Calculated properties

Sn3SeS2 (P-3m1, trigonal) | r²SCAN+rVV10 | ⟨V_Bader⟩(Sn) 22.5 Å³ | ⟨V_Bader⟩(Se) 29.6 Å³ | ⟨V_Bader⟩(S) 26.4 Å³
Mg3NiIn3Ge2 (P-62m, hexagonal) | r2SCAN | (ρλ)_max (worst transport axis) 40.6 ×10⁻¹⁶ Ω m²
Nb2Mn3Ga (C2, monoclinic) | r2SCAN | G-modulus 96.0 GPa | tensile modulus 228 GPa | lateral contraction ratio ν 0.19 | theoretical density 7.80 g/cc | bulk modulus 122 GPa | universal anisotropy index A^U 0.03
K2FeSnCl6 (P-1, triclinic) | HSE06 | calculated direct gap Eg^dir 3.58 eV | calculated band gap including spin-orbit coupling 3.46 eV
Ca8Cu2Au (Cm) | r2SCAN | (ρλ)_max (worst transport axis) 27.2 ×10⁻¹⁶ Ω m²
cubic CsHgCl3 | r²SCAN+rVV10 | CIE L* 44 | CIELAB red-green coordinate a* 0.00 | b* value -1 | C*ab 2
SrIrAl4Si2 (P4/mmm, tetragonal) | r2SCAN | ⟨V_Bader⟩(Sr) 17.9 Å³ | ⟨V_Bader⟩(Ir) 41.0 Å³ | ⟨V_Bader⟩(Al) 7.6 Å³ | ⟨V_Bader⟩(Si) 29.4 Å³
ZrFeCoP2 (I-4m2, tetragonal) | r2SCAN (remark: metallic, and in good metals electrons carry most of the heat) | ratio of bulk modulus to shear modulus 1.86 | longitudinal speed of sound 6.89 km/s | vt 3.86 km/s | mean sound velocity vm 4.29 km/s | characteristic Debye temperature Θ 546 K | κL,min 1.5 W/(m K)
Ba2Pd6PtGe (C2/m, monoclinic) | r2SCAN | modulus of the germanium nuclear quadrupole coupling e²Qq/h 64.8 MHz | highest ν_NQR(Ge) 10.8 MHz
La2CoAl8 (P4/mmm, tetragonal) | r2SCAN | (ρλ)_max (worst transport axis) 45.3 ×10⁻¹⁶ Ω m²
Eu5Nb4O15 (P-3m1) | r2SCAN | nearest-neighbour bond length d(Nb–O) 1.87 angstrom | nearest-neighbour bond length d(Eu–O) 2.48 angstrom
SrTiGe3 (P6_3/mmc, hexagonal) | r2SCAN | EFG tensor eigenvalue Vzz for Sr 1.91 ×10²¹ V/m² | Sr quadrupolar asymmetry parameter ηQ 0.00 | modulus of the strontium nuclear quadrupole coupling e²Qq/h 14.1 MHz | highest ν_NQR(Sr) 2.34 MHz | EFG tensor eigenvalue Vzz for Ti -1.80 ×10²¹ V/m² | Ti quadrupolar asymmetry parameter ηQ 0.00